Computed values

Si2H6 adsorption on Ge(100)-2×1 with a single Cl on each atom of every dimer, coverage 0.78 per nm², reacted: split into SiH3Cl (with Cl from the surface, unbound) and SiH3 (on Ge), 1 Si-Si bond opened
functional: HSE06-D3//r2SCAN+rVV10
remark: not checked against measurements; other products may be lower
reactive adsorption energy relative to the gas-phase molecule (negative = exothermic): -1.10 eV

In(CH3)3 adsorbed on the clean RuAl(110) surface, coverage 1.00 per nm², reacted: split into InCH3 (on Al and Ru) and 2 × CH3 (on Al and Ru), 2 In-C bonds opened
functional: rev-vdW-DF2
remark: the same calculation in r2SCAN+rVV10 missed its lab check; other products may be lower
reactive adsorption energy relative to the gas-phase molecule (negative = exothermic): -3.24 eV

atomic O adsorbed on α-cristobalite SiO2(101) with 4.9 Si-H per nm², coverage 0.61 per nm², reacted: OH (with H from the surface, on Si)
functional: RPBE-D3//r2SCAN+rVV10
remark: not checked against measurements; other products may be lower
reactive adsorption energy relative to the gas-phase molecule (negative = exothermic): -6.12 eV

HF adsorbed on aminated monoclinic HfO2(001), with 3.8 bridging NH2 and 3.8 bridging OH per nm², coverage 0.95 per nm², reacted: split into F (on Hf) and H (on N), 1 F-H bond opened
functional: rev-vdW-DF2//r2SCAN+rVV10
remark: not checked against measurements; the surface is metastable, as it has a lower form; other products may be lower
reactive adsorption energy relative to the gas-phase molecule (negative = exothermic): -1.97 eV

GaEt3 adsorbed on Ru(0001), with a quarter layer of O in hcp hollows (2×2), coverage 0.99 per nm², reacted: split into GaC4H10 (on Ru) and C2H5 (on Ru), 1 Ga-C bond opened
functional: rev-vdW-DF2
remark: not checked against measurements; other products may be lower
reactive adsorption energy relative to the gas-phase molecule (negative = exothermic): -2.19 eV

CF/NiAl(110), clean surface, coverage 1.08 per nm², reacted: split into C (on Al and Ni) and F (on Al), 1 C-F bond opened
functional: rev-vdW-DF2
remark: the same calculation in r2SCAN+rVV10 missed its lab check; other products may be lower
reactive adsorption energy relative to the gas-phase molecule (negative = exothermic): -5.51 eV

In(acac)3 adsorbate on a clean Cu(111) slab, coverage 0.67 per nm², reacted: split into InC10H14O4 (on Cu) and C5H7O2 (on Cu), 2 In-O bonds opened
functional: r2SCAN+rVV10
remark: this method missed its lab check; other products may be lower
reactive adsorption energy relative to the gas-phase molecule (negative = exothermic): -2.53 eV

Si2Cl6 adsorbed on the clean, buckled-dimer Si(100)-p(2×2) surface, coverage 0.85 per nm², reacted: split into Si2Cl5 (on Si) and Cl (on Si), 1 Si-Cl bond opened
functional: RPBE-D3//r2SCAN+rVV10
remark: the same calculation in r2SCAN+rVV10 missed its lab check; other products may be lower
reactive adsorption energy relative to the gas-phase molecule (negative = exothermic): -2.46 eV